Computed values

formula; case; method; remark; result
bare CoSi2(111), ending in a Si-Co-Si trilayer; "surface Co atom (bonded to 7 Si, and to C of the adsorbate; 0.4 Å below the adsorbate-free surface's top heavy atom) beside reacted acetic acid (split into C2H3O (on Co and Si) and OH (on Si)), coverage 0.91 per nm²"; r²SCAN on r²SCAN+rVV10 geometries; other products may be lower; "Bader effective charge of cobalt in the ground state -0.82 e; final-state partial charge on Co from Bader analysis, including the charge of the core hole -0.62 e"
adsorbate-free Co(0001); "surface Co atom (bonded to 9 Co, and to O of the adsorbate; 0.2 Å above the adsorbate-free surface's top heavy atom) beside intact adsorbed HCOOH, θ = 1.19 nm⁻²"; r²SCAN on r²SCAN+rVV10 geometries; -; "Bader effective charge of cobalt in the ground state 0.18 e; final-state partial charge on Co from Bader analysis, including the charge of the core hole 0.07 e; Co local magnetic moment (spin part, ground state) 1.84 Bohr magnetons; Co atomic spin moment (core-hole state) 0.56 Bohr magnetons"